Simulation summary

Q: What does RPBE-D3//r2SCAN+rVV10 give for benzene adsorbed on Si(100)-(2×1), with one Cl on each dimer atom (molecular adsorption, coverage 0.85 nm⁻²) (remark: not checked against measurements)?
A: The adsorbate binding energy Eb (more negative = stronger binding) is -0.27 eV.

Task: estimate the vdW-DF2 result for acetylacetone (enol) adsorbed on Mo(110), with half a layer of O in threefold hollows (2×1) (coverage 0.89 per nm², intact) (remark: not checked against measurements; at best metastable, as a reacted form is lower in r2SCAN+rVV10).
Answer: adsorbate binding energy Eb (more negative = stronger binding) -0.90 eV

Task: estimate the rev-vdW-DF2//r2SCAN+rVV10 result for O2 adsorbed on amorphous HfO2 with 6.7 F per nm² (coverage 0.84 per nm², intact) (remark: not checked against measurements; one small patch, and a learned potential made the glass; the surface is metastable, as it has a lower form).
Answer: adsorbate binding energy Eb (more negative = stronger binding) -0.21 eV

Task: estimate the RPBE-D3//r2SCAN+rVV10 result for EtOH adsorbed on α-cristobalite SiO2(101) with 4.9 F per nm² (molecular adsorption, coverage 0.61 nm⁻²) (remark: not checked against measurements).
Answer: adsorbate binding energy Eb (more negative = stronger binding) -0.37 eV

Q: What does optB88-vdW//rev-vdW-DF2 give for Al(CH3CH(CH2)CH3)3 adsorbed on Al-terminated θ-CuAl2(001) precovered with 1.6 CH3CH(CH2)CH3 per nm² (cell cross-section 1.83 nm^2) (remark: the same calculation in rev-vdW-DF2 missed its lab check on clean surfaces; the layer rearranges into a lower form than its reference; an adsorbed state may be short-lived; it may split as it lands)?
A: The adsorption energy ΔE_ads (exothermic negative) is -1.87 eV.

Task: estimate the rev-vdW-DF2 result for Al(EtCp)Cl2 adsorbed on Al/Ni-terminated NiAl(110) (remark: this method missed its lab check).
Answer: adsorption energy ΔE_ads (exothermic negative) -1.73 eV and formation energy w.r.t. Al(s) + CH4(g) + HCl(g) + H2(g) 2.99 eV

Q: What does RPBE give for H2O adsorbed on the bare (0001) facet of Co (molecular adsorption, coverage 1.19 nm⁻²) (remark: the same calculation in r2SCAN+rVV10 missed its lab check)?
A: The adsorbate binding energy Eb (more negative = stronger binding) is -0.09 eV.

Task: estimate the rev-vdW-DF2 result for NEt3 adsorbed on TiN(111), with a full layer of O in the places of the next N, and H on one O in three (molecular adsorption, coverage 1.08 nm⁻²) (remark: not checked against measurements; an idealized termination; at best metastable, as a reacted form is lower in r2SCAN+rVV10).
Answer: adsorbate binding energy Eb (more negative = stronger binding) -0.53 eV

Q: What does RPBE-D3//r2SCAN+rVV10 give for ZrCp(NMe2)3 adsorbed on β-Si3N4(0001) with 6.0 F and 6.0 NH per nm² (molecular adsorption, coverage 0.67 nm⁻²) (remark: not checked against measurements)?
A: The adsorbate binding energy Eb (more negative = stronger binding) is -0.65 eV.

Q: What does RPA@PBEsol//r2SCAN+rVV10 give for PH3 adsorbed on hydroxylated α-Al2O3(0001) with 15.3 × 10¹⁴ bridging OH per cm² (molecular adsorption, coverage 0.73 nm⁻²) (remark: not checked against measurements)?
A: The adsorbate binding energy Eb (more negative = stronger binding) is -0.19 eV.

Task: estimate the RPBE//rev-vdW-DF2 result for CH3C(CH2)NH2 adsorbed on Si-terminated CoSi2(111) (remark: the same calculation in rev-vdW-DF2 missed its lab check).
Answer: adsorption energy ΔE_ads (exothermic negative) -0.36 eV and E_form (ref. CH4(g), NH3(g), H2(g)) 3.28 eV

Q: What does optB88-vdW//rev-vdW-DF2 give for the H2O/Ir(111) adsorption system (remark: the same calculation in rev-vdW-DF2 missed its lab check)?
A: The adsorption energy ΔE_ads (exothermic negative) is -0.52 eV.

Task: estimate the ωB97M-V//r2SCAN+rVV10 result for atomic N adsorbed on fluorinated monoclinic ZrO2(-111), with 18.0 F per nm² (coverage of 0.75 × 10¹⁴ cm⁻²) (remark: not checked against measurements; distant slab atoms move, so it may depend on the cell's size; the surface is metastable, as it has a lower form; a bond of the surface opens).
Answer: adsorbate binding energy Eb (more negative = stronger binding) -0.53 eV and adsorption energy referenced to half a gas-phase N2 molecule 4.47 eV

Task: estimate the optB88-vdW//rev-vdW-DF2 result for Ru(C6H6)(chd) adsorbed on Ru(0001) precovered with 7.5 O per nm² (1.59 nm² cell, chd: 1,3-cyclohexadiene) (remark: the same calculation in rev-vdW-DF2 missed its lab check on clean surfaces).
Answer: adsorption energy ΔE_ads (exothermic negative) -1.38 eV and change in adsorption energy relative to the clean surface (positive = weaker binding) 0.27 eV

Q: What does rev-vdW-DF2 give for octafluorocyclobutane adsorbed on W(110), with half a layer of O in threefold hollows (2×1) (coverage 0.88 per nm², intact) (remark: not checked against measurements)?
A: The adsorbate binding energy Eb (more negative = stronger binding) is -0.32 eV.

Task: estimate the r2SCAN+rVV10 result for TiCl4/bixbyite-In2O3(111) (clean surface) (molecular adsorption, coverage 0.56 nm⁻²) (remark: not checked against measurements; partly dissociated, with a bond stretched by over 18%; at best metastable, as a reacted form is lower in r2SCAN+rVV10; a bond of the surface opens).
Answer: adsorbate binding energy Eb (more negative = stronger binding) -2.50 eV